Calculated properties

Measurements on MgGeO3 (phase not stated) find a formation enthalpy of -1208.3 kJ/mol (298 K). Within r²SCAN+D3(BJ), MgGeO<sub>3</sub> (space group C2/m, #12) (remark: doubtful: it includes the strain energy of another functional's geometry) is found to have an energy of formation of -2.40 eV/atom. GaAlAs2 (space group Cm) was studied in PET-MAD-S 1.6 (machine-learned potential), where its energy of formation equals -0.52 eV/atom. Within r²SCAN, InAlSb2 (space group Amm2) is found to have an energy of formation of 0.02 eV/atom. Fe2PtNi (space group Cmmm) was studied in r²SCAN (remark: doubtful: it includes the strain energy of another functional's geometry), where its energy of formation equals -0.19 eV/atom. Within SevenNet-0 (machine-learned potential), SnHfO<sub>3</sub> (space group I4/m, #87) is found to have an energy of formation of -2.57 eV/atom. Within LDA, Cd<sub>2</sub>ZnBr<sub>6</sub> (space group P-3m1, #164) is found to have an energy of formation of -1.11 eV/atom. Within PET-OMat-S (machine-learned potential), FePt<sub>2</sub>Ni (space group P4/mmm, #123) is found to have an energy of formation of -0.22 eV/atom. ZnHgSSe (space group P3m1, #156) was studied in MACE-MPA-0 (machine-learned potential), where its energy of formation equals -0.45 eV/atom. SrSm2MnO5 (space group P4/mbm) was studied in PBE+U, where its energy of formation equals -3.14 eV/atom. NbCo<sub>2</sub>Ni (space group Pmm2, #25) was studied in RPBE (remark: doubtful: it includes the strain energy of another functional's geometry), where its energy of formation equals -0.04 eV/atom. MoCoSi (space group F-43m, #216) was studied in r²SCAN (remark: doubtful: it includes the strain energy of another functional's geometry), where its energy of formation equals -0.16 eV/atom. GeBi<sub>2</sub>Se<sub>2</sub>Te<sub>2</sub> (space group R-3m, #166) was studied in r²SCAN+rVV10 (remark: doubtful: it includes the strain energy of another functional's geometry), where its energy of formation equals -0.02 eV/atom. Ba<sub>10</sub>P<sub>5</sub>ClBr<sub>4</sub> (space group R-3m, #166) was studied in GGA-PBEsol, where its energy of formation equals -1.66 eV/atom. Hg2Ag4Cl5Br (space group P3m1) was studied in PET-OMAD-S (machine-learned potential), where its energy of formation equals -0.34 eV/atom. In the lab, HfPt3 (P63/mmc) shows a formation enthalpy of -513 kJ/mol (298 K). Within r²SCAN, D024 HfPt<sub>3</sub> is found to have an energy of formation of -1.15 eV/atom. Within PET-MAD-S 1.6 (machine-learned potential), Pt<sub>6</sub>InBi (space group P4/mmm, #123) is found to have an energy of formation of -0.26 eV/atom. Within RPBE, In<sub>2</sub>GaAlO<sub>6</sub> (space group P-6m2, #187) is found to have an energy of formation of -1.78 eV/atom. Pb2HfNbO6 (space group P4mm) was studied in RPBE (remark: doubtful: it includes the strain energy of another functional's geometry), where its energy of formation equals -2.22 eV/atom. Within MACE-MPA-0 (machine-learned potential), high-temperature tetragonal NbPO<sub>5</sub> is found to have an energy of formation of -2.60 eV/atom. When SiC (F-43m) is measured, the formation enthalpy is -65 kJ/mol (β, 298.15 K). 3C-SiC (space group F-43m) was studied in MS2 (remark: doubtful: it includes the strain energy of another functional's geometry), where its energy of formation equals -0.28 eV/atom. GeSnO<sub>4</sub> (space group C2, #5) was studied in SevenNet-0 (machine-learned potential), where its energy of formation equals -1.49 eV/atom. Within GGA-PBE, Zn<sub>4</sub>SnSe<sub>4</sub>Te (space group R3m, #160) is found to have an energy of formation of -0.42 eV/atom. Within revTPSS, Pb<sub>2</sub>TiZrO<sub>6</sub> (space group P4/mmm, #123) (remark: doubtful: it includes the strain energy of another functional's geometry) is found to have an energy of formation of -2.39 eV/atom. Co<sub>3</sub>Bi<sub>2</sub>P<sub>2</sub> (space group C2/m, #12) was studied in MACE-MPA-0 (machine-learned potential), where its energy of formation equals -0.08 eV/atom. Within MACE-MPA-0 (machine-learned potential), IrCoAl<sub>2</sub> (space group P2<sub>1</sub>, #4) is found to have an energy of formation of -0.63 eV/atom. Within GGA-PBE, ScTaPd<sub>6</sub> (space group P4/mmm, #123) (remark: doubtful: it includes the strain energy of another functional's geometry) is found to have an energy of formation of -0.66 eV/atom. Within GGA-PBE, Sc<sub>3</sub>AlO<sub>6</sub> (space group R3, #146) is found to have an energy of formation of -3.35 eV/atom. Within r²SCAN, InAlO<sub>3</sub> (space group P6<sub>3</sub>/mmc, #194) (remark: doubtful: it includes the strain energy of another functional's geometry) is found to have an energy of formation of -2.59 eV/atom. TaVS<sub>5</sub> (space group P2<sub>1</sub>/m, #11) was studied in optB86b-vdW, where its energy of formation equals -0.71 eV/atom. Within SCAN, MgZnO<sub>2</sub> (space group P3m1, #156) (remark: doubtful: it includes the strain energy of another functional's geometry) is found to have an energy of formation of -2.31 eV/atom. Hf<sub>4</sub>WSi<sub>5</sub> (space group R-3m, #166) was studied in GGA-PBE, where its energy of formation equals -0.35 eV/atom. Within GGA-PBEsol, WTeMo<sub>2</sub>O<sub>12</sub> (space group I4mm, #107) (remark: doubtful: it includes the strain energy of another functional's geometry) is found to have an energy of formation of -1.57 eV/atom.